DFT results

crystal  case  theory  remark  lower limit of log10 of the uptake rate on Cu(111) over that on TiO2 (250 °C)  lower limit of log10 of the uptake rate on Cu(111) over that on TiO2 (350 °C)  upper limit of log10 of the uptake rate on Cu(111) over that on TiO2 (250 °C)  upper limit of log10 of the uptake rate on Cu(111) over that on TiO2 (350 °C)
bare Cu(111) versus amorphous TiO2 with 4.1 OH per nm²  initial uptake of HfCl4 after the inhibitor 3-hexyne (100 Pa; a full layer wherever it stays), precursor at 10 Pa  transition-state theory on r²SCAN+rVV10 (no better than guessing on published processes)  this method missed its lab check on sticking probabilities; first steps on ideal surfaces, not a film's selectivity; one patch of a glass that a learned potential made; the limits are for a further step that takes 1 s or no time; this approach missed its lab check on selectivity; uptake on Cu(111) is rough; uptake on TiO2 is rough  -10.5  -11.3  -0.1  -0.3